First-principles data

According to r²SCAN, C15 Fe2Hf has a density ρ of 11.09 g/cm^3, an energy above the lowest-energy combination of other phases of -111 meV per atom, a cohesive energy of 5.49 eV/atom and a D(EF) of 0.47 per eV per atom.
At the r²SCAN level, Pb3Li2Na (P6/mmm) shows a density ρ of 6.59 g/cm^3, an energy above the lowest-energy combination of other phases of 102 meV per atom, a cohesive energy of 2.32 eV/atom and a D(EF) of 0.40 per eV per atom.
According to r²SCAN, Ca5Ge2Sb (I4/mcm) has a density ρ of 3.45 g/cm^3.
According to rev-vdW-DF2, Ag4SrSb2 (R-3m) has a density ρ of 7.82 g/cm^3, an energy above the lowest-energy combination of other phases of 27 meV per atom and a D(EF) of 0.16 per eV per atom.
At the r²SCAN+rVV10 level, AlMgLiF6 (P321) shows a density ρ of 3.23 g/cm^3, an energy above the lowest-energy combination of other phases of -15 meV per atom and a cohesive energy of 5.15 eV/atom.
According to r²SCAN, Dy2PbO2 (I4/mmm) has a density ρ of 9.16 g/cm^3, an energy above the lowest-energy combination of other phases of -43 meV per atom and a D(EF) of 0.24 per eV per atom.
At the r²SCAN+U level, spinel Co2MgO4 shows a density ρ of 5.18 g/cm^3 and an energy above the lowest-energy combination of other phases of -17 meV per atom.
At the r²SCAN+U level, Ba4CaCu2V4F28 (C2) shows a density ρ of 4.39 g/cm^3 and an energy above the lowest-energy combination of other phases of 23 meV per atom.
At the r²SCAN level, InNb6C4 (Cmcm) shows a density ρ of 8.00 g/cm^3, an energy above the lowest-energy combination of other phases of 100 meV per atom, a cohesive energy of 7.02 eV/atom and a D(EF) of 0.34 per eV per atom.
At the r²SCAN+U level, NbV3O8 (Amm2) shows a density ρ of 4.92 g/cm^3 and an energy above the lowest-energy combination of other phases of 7 meV per atom.
According to r²SCAN, Sr2YTaO6 (P21/c) has a density ρ of 6.38 g/cm^3, an energy above the lowest-energy combination of other phases of -45 meV per atom and a cohesive energy of 6.74 eV/atom.
At the r²SCAN+rVV10 level, scheelite ThGeO4 shows a density ρ of 8.05 g/cm^3, an energy above the lowest-energy combination of other phases of 1 meV per atom and a cohesive energy of 6.71 eV/atom. As measured, it has a density of 7.98 g/cm³ (scheelite (α), directly measured density).